{"compound": "clean Ge(001)-2x1 with its in-plane lattice constant changed by −3.0%", "system": "neutral Pb atom on Ge's site, lateral cell area of 1.20 nm²", "method": "RPBE//r2SCAN+rVV10", "remark": "r2SCAN+rVV10 missed its lab check", "segregation energy from the ninth to the top atomic layer, negative if favourable [eV]": -1.41, "energy change on moving the atom from the ninth to the third layer, between dimer rows [eV]": -0.35, "ΔE(9→4) between dimer rows, negative when favorable [eV]": -0.16, "segregation energy from layer 9 to layer 6, negative if favorable [eV]": -0.09}